First-principles data

When (1-ethyl-1,4-cyclohexadiene)(ethylbenzene)ruthenium adsorbed on pristine W(110) (cell footprint 1.13 nm²) is calculated with transition-state theory on optB88-vdW//r2SCAN+rVV10 (remark: not checked against measurements; crowded by its periodic images; the adsorbed molecule has a nearly broken bond), the activation energy of non-dissociative desorption at 250 °C (Arrhenius) is 4.70 eV, the lg(k_des/s⁻¹), molecular desorption, T = 150 °C is -35.0, the lg(k_des/s⁻¹), molecular desorption, T = 250 °C is -24.3, the lg(k_des/s⁻¹), molecular desorption, T = 350 °C is -17.0 and the lg(k_des/s⁻¹), molecular desorption, T = 450 °C is -11.8.
When a Hf atom (in C6H18HfN3; bonded to 3 N, and to 2 Mo of the surface) of the adsorbed product of the step Hf(NMe2)4 → Hf(NMe2)3* + NMe2* on bare Mo(110) surface (θ = 0.89 nm⁻²) is calculated with RPBE ΔSCF on r2SCAN+rVV10 geometries (remark: its lab check passed, but had no case like this; its calibration, in a metal, may not carry over; the product may have lower forms; less sure for a transition metal in a compound), the E_B(Hf 4f7/2) (E_F = 0, calibrated to one experimental line) is 14.86 eV.
We ran r2SCAN+rVV10 on an antiparallel bilayer of ZrSe2 on GaSe with its upper layer shifted 5/6 of the cell's long diagonal from AbbA AcB stacking (sites lettered from the bottom, anions in capitals, strained to a common lattice, AbbA BaC is at 1/3) (remark: not checked against measurements) and found that its ΔE vs. AbbA BaC stacking is 34.72 meV per unit cell, its interlayer gap Δz between the interfacial atomic planes is 3.533 Å and its electrostatic potential difference (vacuum above minus vacuum below) is -125.0 mV.
We ran HISS on As on Si's site next to a vacancy of C in 4H-SiC [P63mc] (on the hexagonal site of Si and the quasi-cubic site of C, net spin 0 μB at charge +3 and 1 μB at charge +2) (remark: the pair isn't bound at some charges) and found that its configuration-coordinate difference ΔQ between the q = +3 and q = +2 equilibrium geometries is 1.89 amu^½ Å and its largest atomic displacement between the +3 and +2 charge states is 0.17 Å.
When atomic Cl adsorbed on Al-terminated θ-CuAl2(001) precovered with 13.7 O per nm² (1.46 nm² of surface per periodic cell) is calculated with rev-vdW-DF2 (remark: this method missed its lab check on clean surfaces; the surface itself rearranges; the layer rearranges into a lower form than its reference; the layer has a lower arrangement that the search missed; may include a further rebuilding of the surface), the surface binding energy of the adsorbate, E_b (negative if bound) is -4.50 eV and the change in adsorption energy relative to the clean surface (positive = weaker binding) is -0.60 eV.
We ran ωB97M-V//ωB97X-D3(BJ) on the gas-phase dissociative ionization e⁻ + iPr-fmd → (CH3)2CHNCHNC(CH3)2⁺ + H + 2 e⁻ (parent molecule: the neutral radical of the N,N'-diisopropylformamidinato ligand) (remark: not checked against measurements) and found that its thermochemical threshold at 0 K is 9.49 eV.
We ran ωB97X-D3(BJ) on gaseous Ru(CO)2(N2) (name: dicarbonyl(dinitrogen)ruthenium) and found that its stockholder (Hirshfeld) charge on Ru is 0.15 e, its min. signed Hirshfeld charge on one CO ligand is -0.13 e, its most positive Hirshfeld fragment charge of any coordinated CO is -0.09 e and its Hirshfeld charge on the dinitrogen ligand is 0.07 e.
We ran CCSD(T)//ωB97X-D3(BJ) on the gas-phase dissociation VH → V + H (remark: not checked against measurements; a ground state's spin is unsure) and found that its bond dissociation energy at 0 K is 2.35 eV.
When the gas-phase dissociative ionization e⁻ + SnCl(OH)3 → Sn(OH)3 + Cl⁺ + 2 e⁻ is calculated with ωB97M-V//ωB97X-D3(BJ) (remark: not checked against measurements), the thermochemical threshold at 0 K is 16.72 eV.
When an O vacancy near the HfO2/SiO2/Si0.75Ge0.25(001) interface (Si0.75Ge0.25 strained to Si) (0.7 Å into the amorphous SiO2 from interface 1, the upper (001) face of Si0.75Ge0.25 against SiO2, total charge +1, reaction: among the atoms of Si-H-Si, a step that breaks Si-H and forms Si-Si and O-H) is calculated with r²SCAN (remark: one path at one site in one model; the products have a lower arrangement; not checked against measurements), the reaction energy ΔE_r (E_FS − E_IS) is 1.02 eV.
When an interstitial O atom in tetragonal Si3W5 [I4/mcm] is calculated with r²SCAN, the relaxation volume in a 192-site supercell is 8.7 Å^3, the nearest defect atom–Si distance is 1.73 Å and the Bader charge on the O point-defect atom is -1.44 e.
When a single Cu adatom at a B-type step on Cu(111) with Ti in every other edge site is calculated with transition-state theory on RPBE with PBEsol's prefactor (remark: the same calculation in r2SCAN+rVV10 missed its lab check on barriers; the slab's magnetism may be an artefact; the added element's arrangement is assumed), the hopping rate per path for step descent at 25 °C is 7.6e+07 s⁻¹, the hopping rate per path for step descent at 100 °C is 6.2e+08 s⁻¹, the hopping rate per path for step descent at 250 °C is 6.8e+09 s⁻¹ and the hopping rate per path for step descent at 400 °C is 2.6e+10 s⁻¹.
We ran rev-vdW-DF2 on an adlayer of CHC on Ru(10-15) (1.35 nm² cell) (remark: the surface itself rearranges) and found that its adsorbate formation energy averaged over the layer, 11.1 nm⁻², with chemical potentials set by CH4(g) and H2(g) is 2.49 eV.
When the substitution step from [NbO(OH)3(H2O)2] + H4SiO4 to [NbO(H3SiO4)(OH)2(H2O)2] + H2O in water (ligand, in any protonation state: silicate) is calculated with r2SCAN-D4/SMD//B3LYP-D4 with no outer waters (remark: not checked against measurements, and ωB97M-V/SMD's mean absolute error on binding constants is 8.1 log units), the log_10 K (25 °C) is 2.8.
We ran r²SCAN on C trapped at a vacancy of Al in OsAl [Pm-3m] (C next to 4 Os and 1 Al) (remark: rough, from a coarse k-mesh) and found that its relaxation volume ΔV_rel is -1.7 Å^3.
When the loss of one H atom from adsorbed CH3NCH to the Ir(111) surface, leaving CH2NCH* and H* is calculated with RPBE//rev-vdW-DF2, the intrinsic activation energy of the surface step, from the adsorbed reactant is 1.06 eV.
When S on O's site in monoclinic HfO2 [P21/c] (on the O site with 3 Hf neighbours at a mean 2.08 Å, net spin 0 μB at charge +2 and 1 μB at charge +1) is calculated with HISS (remark: it has rearranged away from the named sites; one charge is never the lowest (negative U); this method missed its lab check), the charge-state transition level (2+/+) referenced to the VBM is 3.13 eV and the charge-state transition level (2+/+) under the CBM is 3.44 eV.
We ran r2SCAN+rVV10 on Si-doped o-HfO2 (Pca2₁) at 12.5% of the cation sites, with the dopants layered in successive adjacent cation planes perpendicular to a (variable-cell relaxation to zero stress, Hf28Si4O64 supercell) and found that its mean q_B(Si) is 3.30 e, its mean q_B(Hf) is 2.73 e and its mean q_B(O) is -1.40 e.
We ran harmonic transition-state theory on optB88-vdW//rev-vdW-DF2 on the C2H5* fragmentation step giving CH3* + CH2* on a Ti5Si3(0001) slab with an Si/Ti mixed termination (remark: the same calculation in rev-vdW-DF2 missed its lab check on barriers; the program warned about an electronic state) and found that its log10(k_1/s⁻¹), forward step, T = 200 °C is 2.3, its log10(k_1/s⁻¹), forward step, T = 300 °C is 4.3 and its log10(k_1/s⁻¹), forward step, T = 400 °C is 5.8.
We ran HSE on the C–Cu complex (C_Si–Cu_i) in quartz (O2Si) [P3221] (charge +2, spin 1/2, about C1 symmetry, nucleus: O with 2 Si at 1.63 to 1.65 Å, 2.41 Å from the atom with the most spin) and found that its integrated p spin density inside the atomic PAW sphere is 0.022 electrons.
We ran ωB97M-V/SMD//B3LYP-D4 with no outer waters on the aqueous species Ru(C2H8N2)(H2O)4²⁺ (octahedral, singlet, ligand bound by 2 amine N; ligand, in any protonation state: ethylenediamine) and found that its HOMO eigenvalue is -8.052 eV, its E_LUMO (possibly a diffuse state) is 0.451 eV, its ΔG_solv (implicit solvent) is -840.2 kJ mol⁻¹ and its molecular dipole moment referenced to the center of mass is 2.24 D.
When the Mg + Ca system (two neutral atoms in free space) (lowest state found, E(AB) − E(A) − E(B)) is calculated with scalar-relativistic MP2 (remark: not checked against measurements), the interatomic potential energy U(r) at r = 0.125 Å is 11917.4 eV, the interatomic potential energy U(r) at r = 0.15 Å is 8692.0 eV, the interatomic potential energy U(r) at r = 0.2 Å is 5012.3 eV, the interatomic potential energy U(r) at r = 0.25 Å is 3142.8 eV, the interatomic potential energy U(r) at r = 0.3 Å is 2123.1 eV and the interatomic potential energy U(r) at r = 0.35 Å is 1526.4 eV.
When the wet chemical oxidation of the Ge-Si bond in SiGe (cluster model GeH3-SiH3) by aqueous H2O2 (stepwise oxidative pathway, 1 M etchant, 3 added explicit waters) is calculated with ωB97M-V/C-PCM//B3LYP-D4 (remark: this method missed its lab check), the G(reactant complex) − G(separated reactants) at 25 °C is 31.9 kJ mol⁻¹, the intermediate Gibbs free energy w.r.t. reactants at infinite separation (unbroken bond, 25 °C) is 112.8 kJ mol⁻¹, the Gibbs energy of the second transition state relative to the separated reactants (Ge-O forms, Ge-Si breaks, O-O breaks and H transfer, 25 °C) is 141.8 kJ/mol and the Gibbs free energy change from the separated reactants to the product complex at 25 °C is -394.9 kJ mol⁻¹.
When the N–Si complex (N_O–Si_Ga) in monoclinic GaInO4Zn [P2/m] (Ga and Zn ordered in rows, charge +1, spin 1/2, on the O site with 2 Ga and 2 Zn at a mean 2.03 Å, about C1 symmetry, nucleus: In with 6 O at 2.13 to 2.28 Å, 3.26 Å from the atom with the most spin) is calculated with HSE (remark: the isotropic part lacks core polarization), the smallest-magnitude principal value of the ¹¹⁵In hyperfine tensor is -13.2 MHz, the A(¹¹⁵In) principal value (second largest in magnitude) is -13.5 MHz and the A(¹¹⁵In) principal value (largest in magnitude) is -14.2 MHz.
When the C–N complex (C_i–N_i) in diamond cubic Si (charge 0, Cs symmetry, local vibrational mode: the 2nd highest of 6, shared by the defect's N and C) is calculated with r²SCAN, the displacement angle θ relative to ⟨111⟩ (defect N) is 11 deg.
When an O atom (bonded to 2 Ga and 2 Zn; to 2 Ga and 1 Zn without the defect; 2.59 Å from the defect) at an O vacancy holding one H (charge +1; as H on metal; the missing O was bonded to 2 Ga and 1 Zn; nearest metals Zn at 1.9 Å, Ga at 2.1 Å, Ga at 2.2 Å, Ga at 3.2 Å and Zn at 3.2 Å) in amorphous Ga-Zn oxide (Ga:Zn = 1:1) is calculated with HSE06 on r2SCAN geometries (remark: such values missed their lab check; a learned potential made the glass), the ¹⁷O C_Q is 2.42 MHz.
We ran r2SCAN + Boltzmann transport with a constant relaxation time on orthorhombic Ge5Ir3Y2 [Ibam] (r²SCAN geometry, c < a < b setting) (remark: this method missed its lab check on Hall coefficients for a constant mean free path) and found that its ordinary Hall coefficient R_0 at 295 K in a weak field parallel to a (negative for electron-like carriers) is 5.24 ×10⁻¹⁰ m³/C, its weak-field ordinary Hall coefficient at 295 K with the magnetic field along the b axis is -0.161 ×10⁻¹⁰ m³/C, its low-field ordinary Hall coefficient R_H at 295 K for B ∥ c is 14.6 ×10⁻¹⁰ m³/C and its ordinary Hall coefficient R_0 in the weak-field limit at 295 K, averaged over directions (negative for electron-like carriers) is 6.55 ×10⁻¹⁰ m³/C.
When In impurity in orthorhombic NiSi [Pnma] (Δμ_i ≤ 0 and vacancy E_f ≥ 0 as the only bounds on the rich limits, no limits from other compounds) is calculated with r²SCAN (remark: not checked against measurements), the equilibrium activation energy for diffusion by the interstitial mechanism, relative to its most stable site (Ni-rich limit) is 5.30 eV and the equilibrium activation energy for diffusion by the interstitial mechanism, relative to its most stable site (Si-rich limit) is 4.36 eV.
When wurtzite AlN with Cr on 8.33% of the cation sites (stress-free, one quasi-random Al44Cr4N48 cell) is calculated with HSE, the ε_⊥^S (static, E ⊥ c) is 8.32 and the static dielectric constant along c at fixed strain is 9.88.
We ran r2SCAN+rVV10 on HBr adsorbate on a clean wurtzite ZnO(10-10) slab (non-dissociative adsorption, θ = 0.75 nm⁻²) (remark: not checked against measurements; at best metastable, as a reacted form is lower in r2SCAN+rVV10) and found that its adsorption energy, negative when adsorption is favourable is -0.64 eV.
We ran r²SCAN on an In atom (with a share of the trapped electrons; neighbours O at 2.06, 2.07, 2.18 and 2.18 Å; nearest metal In at 2.72 Å; 2.48 Å from the defect) at interstitial H (charge -1; as a hydroxyl; nearest metals Ga at 2.3 Å, In at 2.5 Å, In at 2.5 Å, In at 2.8 Å and Ga at 2.9 Å) in a-In–Ga–Zn–O with cation ratio In:Ga:Zn = 3:1:1 (remark: such values missed their lab check, which had only other elements; a learned potential made the glass; it may ionize in a larger cell; metals trap two of the electrons, and in HSE06 such forms are almost never as stable as charge +1; includes a lasting rearrangement of the glass) and found that its ¹¹⁵In quadrupolar coupling constant C_Q is -201 MHz and its quadrupolar asymmetry parameter η_Q is 0.81.
When the coherent (111) twin boundary in cubic Ge [Fd-3m] (10×10²⁰ h⁺/cm³ in the valence band) is calculated with r²SCAN (remark: not checked against measurements), the planar fault energy is 33.8 mJ/m².